Calculated properties

Crystal; Symmetry; Case; Theory; Remark; Result
LiNbO3-type SnZnO3; -; Zn_i defect; a hydrogen-like model (on r²SCAN's band mass); a hydrogen-like estimate; ionization energy of the deepest defect level, measured from the nearer band edge 0.05 eV
orthorhombic SnInNaO4; Pnma, orthorhombic; -; DFT-r2SCAN; -; theoretical minimum vertical gap between the valence and conduction bands 1.97 eV
hexagonal GaCa6N5; P6_3/mcm, hexagonal; -; r²SCAN+rVV10; -; theoretical band gap 0.98 eV
orthorhombic AlMnDy; Imma, orthorhombic; -; DFT-r2SCAN; 4f moments left out; "maximum on-site magnetic moment 3.77 μB; lowest energy among non-FM spin configurations, referenced to FM -62.4 meV per magnetic atom"
tetragonal TiCaLi2O4; I-42m, tetragonal; -; DFT-HSE06; -; theoretical band gap 6.22 eV
perovskite MnYO3 (100) surface; -; -; band alignment (HSE06, as a correction to r²SCAN); -; "HSE06 conduction band offset relative to InP 1.21 eV; HSE06 valence band offset (hole barrier) from InP 0.16 eV; limiting band-offset barrier for carriers from InP at the most stable face (HSE06) 0.16 eV"
SmPd2Ga2; I4/mmm; -; DFT-r2SCAN; -; E_form -0.83 eV per atom
rhombohedral Fe7Ge3; R-3m, rhombohedral; -; r²SCAN+rVV10; -; magnetic moment per atom 1.66 μ_B/atom
stannite-type ZnCu2SiTe4; -; -; r²SCAN+rVV10; -; "elongation of the Wulff polyhedron 1; flatness of the Wulff construction 1.07; surface area fraction of the dominant form on the equilibrium crystal shape 41 %; area-averaged γ of the equilibrium crystal shape (ECS) 0.55 J m⁻²; E_form (5 nm NP) -0.093 eV per atom; sphericity (Wulff construction) 0.95"
orthorhombic Mo3W2Si3 (010) surface; Ibam, orthorhombic; -; DFT-r2SCAN; -; γ_surf 2.48 J m⁻²
ScNiGa5; P4/mmm; (100) surface, no spin; DFT-r2SCAN; -; γ_surf 1.06 J m⁻²
orthorhombic AuLaS2 (011) surface; Pbcm, orthorhombic; -; DFT-r2SCAN; -; γ_surf 0.57 J m⁻²
cubic N2H8NaGaF6; Fm-3m, cubic; -; r²SCAN+rVV10; -; magnetic moment per atom 0.00 μ_B/atom
LiSiB; F-43m; -; DFT-HSE06; -; energy cost of the most favourable interchange of two atoms of different species 2.54 eV
SnSbTe3; R-3; -; r²SCAN+rVV10; -; "shear modulus 14 GPa; elastic modulus 35 GPa"
cubic AgMg; Pm-3m, cubic; -; DFT (LDA); -; "shear modulus 34 GPa; elastic modulus 89 GPa"
orthorhombic BiCd2O6As (010) surface; Cmc2_1, orthorhombic; -; r²SCAN+rVV10; -; "EA (semi-local DFT) 4.24 eV; semilocal ionization energy 6.73 eV"
cubic Dy4Sb3; I-43d, cubic; -; DFT-r2SCAN; -; "shear modulus 34 GPa; elastic modulus 88 GPa"
orthorhombic ZnCu2SiTe2Se2 (001) surface; Fmm2, orthorhombic; -; r²SCAN+rVV10; -; γ_surf 0.54 J m⁻²
rhombohedral BiYBa2O6; R-3, rhombohedral; -; r²SCAN (on a learned potential's structures, which DFT didn't relax again where its forces were small, with any size correction from that potential's own relaxations); -; copper interstitial migration energy along the most favorable pathway 1.21 eV
rhombohedral Mo2W3Nb2; R-3m, rhombohedral; -; DFT-r2SCAN; -; "elongation of the Wulff polyhedron 1; flatness of the Wulff construction 1; area-averaged γ of the equilibrium crystal shape (ECS) 3.22 J m⁻²; E_form (5 nm NP) 0.316 eV per atom; sphericity (Wulff construction) 0.96"
tetragonal Ag2SrSiS4 (101) surface; I-42m, tetragonal; -; r²SCAN+rVV10; -; γ_surf 0.61 J m⁻²
hexagonal In2SrAs2; P6_3/mmc, hexagonal; -; DFT-r2SCAN; -; volume 28.5 Å³ per atom
GaAlSb2; P-4m2; interstitial Mg; the study of a defect (r²SCAN+rVV10, against HSE06's band edges); -; "ΔH_f of the defect at E_F = E_VBM + E_g/2 in its most favorable growth limit 1.68 eV; interstitial formation energy at mid-gap (elemental reference) 1.13 eV"